Calculations on Cs4RbAuO2Se in P4/mmm with DFT (PBEsol) (remark: doubtful) yield an effective mass of electrons of 0.54 m0.

With r2SCAN meta-GGA, we obtain for AlIn2Ga2N5 in #71 (remark: doubtful) an effective mass of electrons of 0.26 m0.